At the DFT-r2SCAN level, Te substituting for I in Ba2MgS2I2 (I4/mmm) (1 in 18) shows an a of 4.996 Å, a length of lattice vector c of 17.99 Å, a mean distance between the dopant and the closest atom of 2.910 Å and a volume change per atom of -0.273 %. At the DFT-PBEsol level, Ni3TlO6 (C2/m, monoclinic) shows a density of states within about 0.2 eV of the Fermi energy of 0.708 states/eV per atom. At the PBEsol+DMFT level, neutral C on the N site (C_{N}) in FeHgC4N4S4 (I-4, tetragonal) (28-atom simulation cell) shows a largest paramagnetic-state d-shell local moment at long times of 3.576 μ_B and a largest instantaneous d-shell magnetic moment of 3.671 μ_B. According to DFT-r2SCAN, Au substituting for Al in wurtzite AlN (P63mc) (1 in 36) has a cell spin magnetic moment of 2 μ_B and a largest on-site spin moment of 0.496 μ_B. At the PET-OMat-S (machine-learned potential) level, a neutral Rh vacancy in LaHfRh2 (P4/mmm) (32-atom cell, from the pure elements) shows a formation enthalpy of 1.92 eV. At the MACE-MPA-0 (machine-learned potential) level, Ni4Sr4SbAs3N2 (P1, triclinic) shows a bulk modulus B_0 of 49 GPa. At the DFT-r2SCAN level, the neutral Ge self-interstitial (Ge_{i}) in Ga2Mn2Ge (P-3m1, trigonal) (30-atom simulation cell) shows a largest displacement magnitude among host-lattice atoms of 2.377 Å. At the DFT-HSE06 level, ZnMgS2 (Pnma, orthorhombic) shows a calculated minimum direct band gap of 3.677 eV. According to DFT-HSE06, an In atom occupying an Al lattice site (In_{Al}) (site 2 of 2) in Al3Zr12Mg (P4/mmm, tetragonal) (1 of 6 replaced) (remark: doubtful: it includes the strain energy of another functional's geometry) has a substitution energy E_sub of 0.14 eV. At the DFT-PBEsol level, Te substituting for S in FrNa2AsS4 (I-42m) (1 in 16) shows a substitution energy E_sub of 0.80 eV. According to DFT-r2SCAN, Ag2Li4NaKI8 (Cm, monoclinic) has a mean electronic dielectric constant ε_∞ of 3.151 and a n_avg (long-wavelength limit, mean over directions) of 1.775. At the DFT-PBEsol level, the (010) surface of IrAg2Zn8 (Immm) (10.1 Å film) (remark: doubtful) shows a density of states within about 0.2 eV of the Fermi energy of 0.299 states/eV per atom. At the DFT-HSE06 level, a neutral vacancy on the O sublattice (V_{O}) (site 3 of 3) in gallium sesquioxide (Ga2O3) (R3m, rhombohedral) (35-atom supercell, Ga-rich conditions) (remark: doubtful: it includes the strain energy of another functional's geometry) shows a formation enthalpy of 2.13 eV. According to HISS, LiRhGa2 (Fm-3m) has a density of states within about 0.4 eV of the Fermi energy of 0.287 states/eV per atom. According to TM, Pr2Be2GeO7 (P-421m, tetragonal) (remark: not the ground state) has a largest on-site spin moment of 1.897 μ_B. At the rev-vdW-DF2 level, the (100) surface plane of Sn2Al2Sr3 (Immm, orthorhombic) (4.5-Å-thick slab) shows a work function Φ of 2.94 eV. At the r2SCAN+SOC level, Al2GaB2N5 (Imm2, orthorhombic) shows an electron band mass of 0.42 m_e. According to r2SCAN+SOC, the (110) surface plane of Cu4Pt5W (P4/mmm, tetragonal) (7.8-Å-thick slab) has a density of states within about 0.2 eV of the Fermi energy of 0.652 states/eV per atom. At the vdW-DF3-opt2 level, the (010) surface plane of BiYO4 (C2/c, monoclinic) (16.6-Å-thick slab) shows an ionization potential (IP) of 7.30 eV. At the DFT-PBEsol level, a neutral Y vacancy (6-fold site) in Y3Al2 (P4/mbm) (30-atom cell) shows a density of states within about 0.4 eV of the Fermi energy of 1.250 states/eV per atom. At the DFT-PBEsol level, a neutral vacancy on the F sublattice (V_{F}) in ZnMnBaF6 (P312, trigonal) (27-atom simulation cell) shows a cell spin magnetic moment of 14 μ_B and a largest on-site spin moment of 4.441 μ_B. At the DFT-PBEsol level, In3Ir2Ti3 (P-62m, hexagonal) shows a density of states within about 0.2 eV of the Fermi energy of 0.454 states/eV per atom, a polycrystalline shear modulus in the Voigt-Reuss-Hill approximation of 75.16 GPa, a VRH Young's modulus of 193.7 GPa, an elastic stiffness c11 of 255.6 GPa, an elastic stiffness c12 of 122.5 GPa and an elastic stiffness c13 of 88.01 GPa. According to DFT-PBEsol, the (100) surface plane of AuPd2Zr (I4/mmm, tetragonal) (4.0-Å-thick slab) has a specific surface energy of 2.05 J m-2. At the rev-vdW-DF2 level, the neutral Li interstitial (Li_{i}) in SnSi3C2Ge2 (Fmm2, orthorhombic) (32-atom simulation cell) (remark: doubtful: the cells may differ in a second way, such as a distortion that only some of them made, so their differences needn't come from the stated change) shows a density of states within about 0.4 eV of the Fermi energy of 0.228 states/eV per atom.